First-principles data

## a free-standing (110) film of 6 cation layers cut from tetragonal (P42/nmc) Hf0.5Zr0.5O2, indexed on a 3.6 × 3.6 × 5.2 Å cell, Hf and Zr in alternate planes, with 3 H2O taken up on each face per 26 Å² cell
r2SCAN+rVV10 results
remark: not checked against measurements; some molecules are loosely bound and turn easily; sensitive to the arrangement of H
⟨dM–O⟩ for μ_4-O at the lower-E_vac surface: 2.23 angstrom
average Bader charge of O bonded to 4 cations at the surface with the lower vacuum level: -1.33 e
avg. bond length of OH bound to 2 cations (lower-E_vac face): 2.21 angstrom
mean Bader charge on OH coordinated to 2 cations on the lower-vacuum-level side: -0.68 e
mean Bader charge of H2O bound to no cations (at the face with the lower vacuum level): -0.02 e

## slab model of the orthorhombic Pca21 HfO2 (001) surface (free-standing, 6 cation layers), polar axis c, with 1 × (O replaced by NH) on each face per 26 Å² cell, faces named by its polarization as cut
r2SCAN+rVV10 results
remark: not checked against measurements; the film left that phase as it relaxed, and what it became depends on the search
mean M–(μ_4-O) bond distance on the face with negative bound charge: 2.22 angstrom
mean net atomic charge from Bader analysis for oxygen bonded to 4 cations on the face at the negative end of the polarisation: -1.36 e

## vacuum-separated ZrO2 (001) slab containing 6 cation planes and constructed from the tetragonal structure (space group P42/nmc), indexed on a 3.6 × 3.6 × 5.2 Å cell, with 2 × (O added as a peroxide) on each face per 26 Å² cell
r2SCAN+rVV10 results
remark: not checked against measurements
mean bond length of surface oxygen with 4 cation neighbours: 2.22 angstrom
mean bond length of peroxide O bound to 2 cations (at the surface): 2.20 Å